We ran r2SCAN on the (0001) surface of hexagonal MnPtGa (P63/mmc) and found that its WF is 3.76 eV.
We ran r2SCAN on UTe15O48 (R-3) and found that its electronic contribution to the dielectric constant from r2SCAN is 4.51.
We ran r2SCAN on He at an interstitial site in lanthanum arsenate (LaAsO4) (I41/amd) (remark: in a cell of 12 atoms) and found that its He binding energy (one added atom) is -0.73 eV and its ΔV_rel(He_i) is 2.5 Å³.
We ran r2SCAN on Sr3CdB8S16 (P222) and found that its formation enthalpy is -0.94 eV atom⁻¹.
When ordered In0.5Ga0.5S (Pmn21) is calculated with r²SCAN+rVV10, the volume per atom is 22.0 Å³/atom.
When Ca5Mg4N6 (C2/m) is calculated with HSE06, the theoretical band gap E_g is 2.87 eV.
We ran r2SCAN on NiRhTaTe2 (Pnma) and found that its modulus of rigidity is 17 GPa and its Young's modulus (Y) is 45 GPa.
When Ti4GaAs (P-6m2) is calculated with r2SCAN, the formation enthalpy is -0.62 eV atom⁻¹.
When the (010) facet of ScTi2Al3 (Cmmm) is calculated with PBEsol, the surface energy per unit area is 1.47 J m⁻².
When Zr16PbC8Te7 (P-6m2) is calculated with r2SCAN, the volume per atom is 18.3 Å³/atom.
When ZnGaPS (Pmn21) is calculated with r2SCAN, the formation enthalpy is -0.73 eV atom⁻¹.
We ran r²SCAN+rVV10 on the (100) surface of Li2MgB4C4 (P2/c) and found that its semilocal ionization energy is 2.05 eV and its χ (semilocal DFT) is 0.77 eV.